Calculated properties

* a Si vacancy near the interface of SiO2 on the polar faces of 4H-SiC (model 4), 6.4 Å into the 4H-SiC from interface 2, the C face, (000-1), of 4H-SiC against SiO2, at a site bonded to 4 C: HISS (remark: one site in one model; a metastable level in HSE06; the defect moves or rebonds away from this site; the same calculation in HSE06 missed its lab check) thermodynamic transition level ε(+1/-1) relative to the 4H-SiC valence band maximum 2.20 eV